Computed values

PbCdSe2 [R-3m]; mTASK; direction-averaged hole mass m_h (harmonic mean) 0.566 mₑ
Ca3SrTaNbO9 [P3m1]; r2SCAN+D3(BJ) (remark: doubtful); direction-averaged hole mass m_h (harmonic mean) 1.877 mₑ
YSc2InN4 [I4/mmm]; LDA (remark: doubtful); direction-averaged hole mass m_h (harmonic mean) 0.465 mₑ
Zr2S4Br3Cl [P1]; SCAN; direction-averaged hole mass m_h (harmonic mean) 1.868 mₑ
KTlO [R-3m]; rev-vdW-DF2; direction-averaged hole mass m_h (harmonic mean) 2.741 mₑ; C11 30.59 GPa; C12 31.65 GPa; C13 13.59 GPa; C33 13.28 GPa
lithium hexafluorobismuthate [P312]; HSE06 (remark: doubtful); direction-averaged hole mass m_h (harmonic mean) 4.266 mₑ
Zn4SeTe3 [P3m1]; r2SCAN; direction-averaged hole mass m_h (harmonic mean) 0.278 mₑ
CsTlTaSI5 [Imm2]; PBEsol (remark: doubtful); direction-averaged hole mass m_h (harmonic mean) 0.854 mₑ
Pb3Ge3S2Se2Te2 [Cm]; SG4 (remark: doubtful); direction-averaged hole mass m_h (harmonic mean) 0.217 mₑ
CsNaS2 [Imm2]; rMS-RPBEl (remark: doubtful); direction-averaged hole mass m_h (harmonic mean) 2.737 mₑ
Cs2Be2Br3Cl3 [P1]; PBEsol (remark: doubtful); direction-averaged hole mass m_h (harmonic mean) 3.746 mₑ
Cu2CdSiSeTe3 [Cm]; r2SCAN+SOC; direction-averaged hole mass m_h (harmonic mean) 0.177 mₑ
CaMgSe2 [R-3m]; GLLB-SC; direction-averaged hole mass m_h (harmonic mean) 0.493 mₑ
Hf2CN4 [P-3m1]; r2SCAN; direction-averaged hole mass m_h (harmonic mean) 1.383 mₑ
BaBePH [P3m1]; PBEsol (remark: doubtful: two programs disagree under PBEsol); direction-averaged hole mass m_h (harmonic mean) 1.564 mₑ
BaAu2SiTe3Se [P1]; r2SCAN; direction-averaged hole mass m_h (harmonic mean) 0.468 mₑ
Sc2PbHfO6 [R3]; r2SCAN; direction-averaged hole mass m_h (harmonic mean) 6.681 mₑ
LaH2I [R-3m]; rVV10; direction-averaged hole mass m_h (harmonic mean) 2.562 mₑ; modulus of rigidity (Hill average) 20.44 GPa; Young's modulus (Voigt–Reuss–Hill average) 51.29 GPa; C11 97.25 GPa; C12 27.05 GPa
ZrTi3N4O2 [Cm]; r2SCAN; direction-averaged hole mass m_h (harmonic mean) 0.364 mₑ; Γ-point frequency of the computational cell's topmost phonon branch 709.6 1/cm
NaRhS2 [R-3m]; PBEsol; direction-averaged hole mass m_h (harmonic mean) 1.205 mₑ
ZnHfN2 [I-42d]; PBEsol (remark: doubtful); direction-averaged hole mass m_h (harmonic mean) 1.370 mₑ
B5NAs4 [Imm2]; LDA; direction-averaged hole mass m_h (harmonic mean) 0.243 mₑ
Hf2TiSe4S2 [P-1]; r2SCAN+D3(BJ); direction-averaged hole mass m_h (harmonic mean) 0.304 mₑ; Γ-point frequency of the computational cell's topmost phonon branch 314.0 1/cm; alloy formation enthalpy from the R-3 parent compounds Hf2TiSe6 and Hf2TiS6 1.398 meV atom⁻¹
K2CdSnO4 [I-4]; LDA; direction-averaged hole mass m_h (harmonic mean) 1.483 mₑ